First-principles data

GGA-PBEsol predicts that the (001) surface of SnGeO4 (P21/c) (9.8 Å film) has a surface energy of 1.44 J m-2. PET-OMAD-S+D3(BJ) (machine-learned potential) predicts that a monoclinic HfO2(010) slab (P2_1/c) (film 10.3 angstroms in thickness) has a surface energy of 3.21 J m-2. GGA-PBEsol predicts that a rhombohedral In2PAs(11-20) slab (R3m) (film 4.2 angstroms in thickness) has a surface energy of 0.50 J m-2. GGA-PBEsol gives a tetragonal BaCr2As2(101) slab (I4/mmm) (film 11.4 angstroms in thickness) (remark: not the ground state) a surface energy of 1.11 J m-2. GGA-PBEsol predicts that a cubic TiAg3(111) slab (Pm-3m) (film 7.1 angstroms in thickness) has a surface energy of 1.11 J m-2. MACE-MPA-0 (machine-learned potential) predicts that a trigonal Ge3SSeTe(11-20) slab (P3m1) (film 7.9 angstroms in thickness) has a surface energy of 0.12 J m-2. MACE-MPA-0 (machine-learned potential) predicts that the (110) surface of Ti2CoAl3 (P4mm) (8.2 Å film) has a surface energy of 1.50 J m-2. GGA-PBE gives an ilmenite KSbO3(11-20) slab (film 11.0 angstroms in thickness) a surface energy of 0.54 J m-2. MACE-MPA-0 (machine-learned potential) predicts that a MnP-type PtSi(100) slab (film 11.3 angstroms in thickness) has a surface energy of 1.46 J m-2. revTPSS predicts that a marcasite-type RuSb2(100) slab (film 12.0 angstroms in thickness) (remark: doubtful: it includes the strain energy of another functional's geometry) has a surface energy of 1.91 J m-2. DFT-LDA gives a tetragonal Co2ZrSi2(100) slab (I4/mmm) (film 3.7 angstroms in thickness) (remark: doubtful: it includes the strain energy of another functional's geometry) a surface energy of 2.75 J m-2. GGA-PBEsol gives a rhombohedral CuCrSe2(11-20) slab (R3m) (film 7.4 angstroms in thickness) a surface energy of 0.57 J m-2. r²SCAN predicts that a corundum-type In2O3(0001) slab (R-3c) (film 9.8 angstroms in thickness) (remark: doubtful: it includes the strain energy of another functional's geometry) has a surface energy of 1.28 J m-2. GGA-PBE gives an orthorhombic Au3In(100) slab (Pmmn) (film 4.7 angstroms in thickness) (remark: doubtful: it includes the strain energy of another functional's geometry) a surface energy of 0.69 J m-2. GGA-PBE gives a tetragonal Pb3SnSeTe3(110) slab (P4/mmm) (film 16.1 angstroms in thickness) (remark: doubtful) a surface energy of 0.10 J m-2. SevenNet-l3i5 (machine-learned potential) predicts that the (10-10) surface of Zr2TiN3 (P-3m1) (8.2 Å film) has a surface energy of 2.17 J m-2. r²SCAN+rVV10 gives a monoclinic CoAuC2Se2(010) slab (Pc) (film 11.3 angstroms in thickness) (remark: doubtful: it includes the strain energy of another functional's geometry) a surface energy of 0.46 J m-2. GGA-PBE predicts that the (100) surface of CoNi2Si6 (I4/mmm) (7.6 Å film) (remark: doubtful: it includes the strain energy of another functional's geometry) has a surface energy of 1.33 J m-2. PET-OMAD-S (machine-learned potential) predicts that a half-Heusler ScPdSb(110) slab (F-43m) (film 11.1 angstroms in thickness) has a surface energy of 1.32 J m-2. EAM (force field) gives a monoclinic Cu2Al3(010) slab (C2/m) (film 4.4 angstroms in thickness) a surface energy of 1.45 J m-2. GGA-PBEsol predicts that a CuPt-ordered GaAlAs2(11-20) slab (film 4.0 angstroms in thickness) has a surface energy of 0.62 J m-2. GGA-PBEsol gives a hexagonal NaSnSb(10-10) slab (P6_3mc) (film 14.9 angstroms in thickness) a surface energy of 0.60 J m-2. PET-OMat-S (machine-learned potential) gives an orthorhombic MnFeCoNi(110) slab (Pmm2) (film 4.0 angstroms in thickness) a surface energy of 2.09 J m-2. PBE+D4 predicts that a rhombohedral Na2ClBr(11-20) slab (R-3m) (film 11.9 angstroms in thickness) (remark: doubtful: it includes the strain energy of another functional's geometry) has a surface energy of 0.42 J m-2.